compound	space group	system	method	remark	result
low quartz (SiO2)	-	V_{O}-H_{i} associate, net spin 0 μB at charge +1 and 1 μB at charge 0	HISS	one charge is never the lowest (negative U); one vibration describes it poorly; from an extrapolated curve; such barriers missed their lab check, and real ones can be far lower	classical barrier for electron capture at charge state +1 (configuration-coordinate diagram) 0.14 eV; nonradiative electron capture barrier in the Marcus approximation, charge state +1 before capture 0.03 eV
rhombohedral LaAlO3	R-3c	Ca on La's site, net spin 1 μB at charge 0 and 0 μB at charge -1	hybrid DFT (HSE06)	from an extrapolated curve; such barriers missed their lab check, and real ones can be far lower	hole capture barrier Eb (classical, CCD, initial charge state q = -1) 0.08 eV; Eb (Marcus), hole capture, q = -1 0.12 eV